Simulation summary

DFT-r2SCAN predicts that wurtzite CdSe, space group P6₃mc (No. 186), doped with Cl at 1.39% of the Se sites (2.4×10^20 cm^-3) (periodic array of neutral dopants, at the undoped r2SCAN+rVV10 lattice, no spin-orbit coupling) (remark: the same calculation in HSE06 missed its lab check) has an E_F − E_V of 1.910 eV, a shift of the absorption edge to higher energy of 0.881 eV, an optical m* for n-type carriers of 0.263 m_0 and an unscreened free-carrier plasma energy of 1.13 eV.
TASK on r2SCAN geometries gives BP:Se (F-43m, [Se] = 2.7×10²¹ cm⁻³, 6.25% of the P sublattice) (periodic array of neutral dopants, at the undoped r2SCAN lattice, no spin-orbit coupling) (remark: the same calculation in HSE06 missed its lab check) an E_F − E_V of 1.946 eV, an optical m* for n-type carriers of 0.425 m_0 and an unscreened free-carrier plasma energy of 2.95 eV.